Simulation summary

Formula; Symmetry; Functional; Remark; Heat of formation [eV atom⁻¹]; measured
CoCuAl2; P4/mmm; GGA-PBE; -; -0.40; -
MgCdZn2Se4; Pm; GGA-PBEsol; -; -0.75; -
BaSn; Cmcm; rSCAN; doubtful: it includes the strain energy of another functional's geometry; -0.80; -
Ta4CN3; Cmmm; SevenNet-0 (machine-learned potential); -; -0.89; -
VSnS2Se2; P3m1; DFT-LDA; doubtful: it includes the strain energy of another functional's geometry; -0.53; -
Ag2CuIn; P3m1; PET-OMAD-S (machine-learned potential); -; 0.13; -
TiSiCSn; Pmm2; GGA-PBE; -; 0.42; -
Li3NbO8; I-42m; DFT-LDA; doubtful: it includes the strain energy of another functional's geometry; -1.66; -
Hf2ZrC3; P21/m; revTPSS; doubtful: it includes the strain energy of another functional's geometry; -1.10; -
RuGe2; Fm-3m; r2SCAN+rVV10; doubtful: it includes the strain energy of another functional's geometry; 0.03; -
SrCuGaP2; I-4m2; TPSS; -; -0.58; -
TiSiS4; P-4m2; PBE+D3(BJ); -; -0.89; -
ZrVN2; R-3m; DFT-LDA; doubtful: it includes the strain energy of another functional's geometry; -1.72; -
Y3InO; Pm-3m; GGA-PBEsol; -; -1.55; -
Zr3SnO8; Immm; GGA-PBEsol; -; -3.00; -
Cu2Zn3O5; R3m; PBEsol+D3(BJ); doubtful: it includes the strain energy of another functional's geometry; -1.00; -
Mn6RuPdN2; P4/mmm; SevenNet-0 (machine-learned potential); -; -0.22; -
AlZrN2; P-3m1; GGA-PBEsol; -; -1.33; -
TiSn3Te8; P-3m1; r2SCAN+rVV10; doubtful: it includes the strain energy of another functional's geometry; -0.27; -
zeta′-Au5Sn; -; GGA-PBEsol; -; -0.06; formation enthalpy = -34.8 kJ/mol (ζ′, hcp)
ScGe2SbSe5; P3m1; SCAN; doubtful: it includes the strain energy of another functional's geometry; -0.66; -
Mg2HgSeTe2; I-4m2; GGA-PBEsol; -; -0.70; -
CoCu; P63/mmc; PET-OMat-S (machine-learned potential); -; 0.15; -
SnGeSSe; Pmc21; rVV10; -; -0.42; -
WMo3O12; Pm; rVV10; -; -2.13; -
VCrIr2B2; P-62m; GGA-PBE; -; -0.43; -
KPb2O6I; Fm-3m; MACE-MPA-0 (machine-learned potential); -; -0.96; -
MgAl2PbO6; P4/mmm; MACE-MPA-0 (machine-learned potential); -; -2.11; -
LiAlCo4Se8; F-43m; SevenNet-l3i5 (machine-learned potential); -; -0.44; -
Sr2GaVO6; P4/mmm; PW91; doubtful: it includes the strain energy of another functional's geometry; -2.49; -
ScIn2YN4; C2/m; MACE-MPA-0 (machine-learned potential); -; -0.76; -
Ba2BiTaO6; P4/mmm; GGA-PBEsol; -; -2.48; -